Computed values

C<sub>2</sub>H<sub>4</sub> adsorbed on amorphous Si<sub>3</sub>N<sub>4</sub> (NH<sub>2</sub>: 4.3 nm⁻², NH: 4.3 nm⁻²), coverage 0.86 per nm², intact
functional: r2SCAN+rVV10
remark: one small patch, and a learned potential made the glass; the surface is metastable, as it has a lower form; at best metastable, as a reacted form is lower in r2SCAN+rVV10
smallest interatomic distance between non-bonded adsorbate C and surface H atoms: 2.56 Å
largest adsorption-induced change in C-C bond length: 0.003 Å
largest adsorption-induced change in C-H bond length: 0.003 Å

ordered Hf<sub>0.5</sub>Zr<sub>0.5</sub>O<sub>2</sub> (Cmmm), As interstitial
functional: DD-RSH-CAM
remark: a lower state may be missing; this method missed its lab check
(−/3−) transition level above the valence band: 4.77 eV
(−/3−) transition level below the conduction band: 1.68 eV

the reaction SiH3Cl* → SiH2Cl* + H* on Si-terminated CoSi2(111) precovered with 5.4 SiCl per nm², 1.12 nm² cell
functional: optB88-vdW//rev-vdW-DF2
remark: the same calculation in rev-vdW-DF2 missed its lab check on clean surfaces' barriers; DFT didn't follow the whole path; the clean surface's value is doubtful
change in transition-state energy from the clean surface, with both energies relative to the gas: 0.22 eV

vapor-phase ligand metathesis of IrCl3 with Zn(C2H5)2 giving Ir(C2H5)Cl2 and Zn(C2H5)Cl
functional: transition-state theory with Eckart tunneling on PBE0-D3(BJ)//ωB97X-D3(BJ)
remark: not checked against measurements; overstated, as the saddle lies below the reactants; strong spin-orbit coupling is left out
log10 of the bimolecular rate constant in cm³/(molecule·s) at 100 °C (high-pressure limit): -9.6
log10 of the bimolecular rate constant in cm³/(molecule·s) at 200 °C (high-pressure limit): -9.7
log10 of the bimolecular rate constant in cm³/(molecule·s) at 300 °C (high-pressure limit): -10.2
log10 of the bimolecular rate constant in cm³/(molecule·s) at 400 °C (high-pressure limit): -10.9

Al(C<sub>2</sub>H<sub>5</sub>)I* → AlI* + C<sub>2</sub>H<sub>5</sub>* on Al-terminated Al<sub>3</sub>Ti(110)
functional: harmonic transition-state theory on r2SCAN+rVV10//rev-vdW-DF2
remark: the same calculation in rev-vdW-DF2 missed its lab check on barriers
log10 of the forward rate constant in s⁻¹ at 200 °C: 7.7
log10 of the forward rate constant in s⁻¹ at 300 °C: 8.5
log10 of the forward rate constant in s⁻¹ at 400 °C: 9.0
log10 of the reverse rate constant in s⁻¹ at 300 °C, per site at unit coverages: 12.8

free-standing (011) slab of polar orthorhombic (Pca21) ZrO<sub>2</sub> with 8 cation layers, polar axis c, with 5 H2O taken up on each face per 38 Å² cell
functional: r2SCAN+rVV10
remark: not checked against measurements
⟨d(M–OH)⟩ for μ_3-OH on the P+ face: 2.26 Å
mean net charge from Bader analysis of OH with 3 cation neighbours on the polarisation's positive face: -0.69 e
mean Bader charge of H2O bound to no cations (at the polarization's positive face): -0.01 e
d<sub>avg</sub>(H<sub>2</sub>O–cation) for 1-coordinate H<sub>2</sub>O at the positive polar surface: 2.32 Å
average net Bader charge of 1-fold cation-coordinated H<sub>2</sub>O at the positive polar surface: -0.02 e

MoSi2 (I4/mmm), C11b structure, in uniaxial strain normal to (100), lateral lattice held
functional: DFT-r2SCAN
initial uniaxial-strain modulus: 422 GPa

gaseous Sr(OtBu)2
functional: PBE0-D3(BJ)
Sr-L bond length (L bound through O): 2.152 Å
intrinsic atomic orbital partial charge on the central strontium: 1.92 e
QTAIM charge on the central Sr: 1.65 e

methylated a-SiO<sub>2</sub> representing SiOCH, with surface densities of 2.8 nm⁻² for Si-CH<sub>3</sub> and 1.4 nm⁻² for OH, H2 adsorbed on a full inhibitor layer of bis(dimethylamino)dimethylsilane (bound by SiMe2(NMe2)2 + H* → SiC4H12N* + C2H7N; 0.7 per nm²), 1.45 nm² cell
functional: transition-state theory on HSE06-D3(BJ)//r2SCAN+rVV10
remark: r2SCAN+rVV10 missed its lab check on layers' densities and losses; one patch of a glass that a learned potential made; the slab may have a lower form
150 °C rate constant for desorption as the intact molecule, as log10(k/s⁻¹): 12.6
250 °C rate constant for desorption as the intact molecule, as log10(k/s⁻¹): 12.6
350 °C rate constant for desorption as the intact molecule, as log10(k/s⁻¹): 12.6
450 °C rate constant for desorption as the intact molecule, as log10(k/s⁻¹): 12.5

the reaction CH3C(CH)CH3* → CH3C(CH)CH2* + H* on Cu(111)
functional: optB88-vdW//rev-vdW-DF2
remark: the same calculation in rev-vdW-DF2 missed its lab check
E<sub>TS</sub> − E<sub>IS</sub>, with the adsorbed reactant as initial state: 1.17 eV

isolated neutral Se–Pb diatomic system, lowest electronic state found
functional: scalar-relativistic r2SCAN
energy of the HOMO with the atoms 1.4 Å apart: -4.41 eV
energy of the HOMO with the atoms 1.5 Å apart: -4.71 eV
energy of the HOMO with the atoms 1.6 Å apart: -5.01 eV
energy of the HOMO with the atoms 1.8 Å apart: -5.58 eV
energy of the HOMO with the atoms 2 Å apart: -6.03 eV
energy of the HOMO with the atoms 2.2 Å apart: -6.30 eV

ferroelectric orthorhombic hafnium(IV) oxide, F substitutional on O, charge 0, spin 1/2, on the O site with 3 Hf at a mean 2.10 Å, about C1 symmetry, nucleus: Hf with 6 O at 2.06 to 2.38 Å and 1 F at 2.19 Å, with the most spin
functional: PBEsol on HSE06 geometries
remark: this charge is never the stable one; the electron may be partly the host's own
Voronoi atomic spin population ρ: 0.233 electrons

rhodium aluminide (RhAl) (Pm-3m), (110) APB, with a shift of 1/2[1-11], after sliding sideways from the ideal structure, under 3% compressive strain along the plane's normal, counting the work against that constant stress
functional: RPBE on r2SCAN geometries
remark: the same calculation in r2SCAN missed its lab check
fault energy per unit area: 832 mJ/m²

aluminium (Al) (Fm-3m), in shear on (111) along [11-2], other stresses relaxed
functional: DFT-r2SCAN
energy increase ΔE relative to the unsheared crystal at 1.4% shear strain: 0.4 meV/atom
energy increase ΔE relative to the unsheared crystal at 3.5% shear strain: 2.4 meV/atom
energy increase ΔE relative to the unsheared crystal at 7% shear strain: 9.4 meV/atom
energy increase ΔE relative to the unsheared crystal at 10.5% shear strain: 19.9 meV/atom
energy increase ΔE relative to the unsheared crystal at 14% shear strain: 32.5 meV/atom

gas-phase dissociation TiCl4(SMe2) → TiCl3(SMe2) + Cl
functional: B2GP-PLYP-D3(BJ)//ωB97X-D3(BJ)
remark: not checked against measurements
bond dissociation energy (BDE) at 0 K: 3.44 eV

the gas-phase dissociation SiH2(SMe2)⁻ (in loosely held pieces) → SiH(SMe2)⁻ + H
functional: ωB97M-V//ωB97X-D3(BJ)
remark: not checked against measurements
ΔE of dissociation at 0 K: 3.01 eV

gas-phase dissociative electron attachment e⁻ + InMe2(SiCl3) → InMe2 + SiCl3⁻
functional: r2SCAN-D4//ωB97X-D3(BJ)
remark: not checked against measurements
reaction threshold energy from thermochemistry at 0 K: -0.13 eV

isolated neutral Mn–Rh diatomic system, lowest electronic state found, positive if the Rh end is positive
functional: scalar-relativistic r2SCAN
dipole moment at a separation of 0.25 Å: -0.46 D
dipole moment at a separation of 0.3 Å: -0.04 D
dipole moment at a separation of 0.35 Å: 0.17 D
dipole moment at a separation of 0.4 Å: 0.95 D
dipole moment at a separation of 0.45 Å: 1.02 D
dipole moment at a separation of 0.5 Å: 1.69 D

vapor-phase ligand metathesis of TiI4 with Al(CH3)3 giving Ti(CH3)I3 and Al(CH3)2I
functional: CCSD(T)//ωB97X-D3(BJ)
remark: not checked against measurements
enthalpy change of the reaction at 298 K: 2.1 kJ/mol

α-quartz germanium(IV) oxide, Al interstitial
functional: DFT-r2SCAN
closest aluminum–oxygen distance, charge state +3: 1.84 Å
closest aluminum–oxygen distance, charge state +1: 1.70 Å

the gas-phase reaction CH2CHNCH2 → CH2CNCH2 + H
functional: a collision-limit estimate on ωB97M(2)//PBE0-D3(BJ) with Lindemann falloff
remark: not checked against measurements
log10 of the upper-bound rate coefficient in s⁻¹ (300 °C, 100 Pa N<sub>2</sub> buffer gas): -19.8

gaseous Zn(OAc)2, name: bis(acetato)zinc
functional: ωB97M-V//ωB97X-D3(BJ)
E(cation//rearranged cation) − E(cation//neutral): -0.79 eV

Ta adlayer on the Si-terminated TaSi<sub>2</sub>(10-12) surface, 1.53 nm² cell
functional: rev-vdW-DF2
remark: at best metastable in rev-vdW-DF2; lies above a mixture of thinner and denser layers in rev-vdW-DF2; may be far too high, as forms that rebuild the surface were set aside
work function for an areal density of 7.9 adsorbates per nm²: 4.01 eV
layer-averaged Bader charge of the adsorbates at a surface density of 7.9 nm⁻²: 0.33 e

gaseous Hf(MeCp)(NMe2)2, name: bis(dimethylamido)(methylcyclopentadienyl)hafnium
functional: B2GP-PLYP-D3(BJ)//ωB97X-D3(BJ)
remark: not checked against measurements
vertical IP: 5.32 eV
IP_ad: 5.10 eV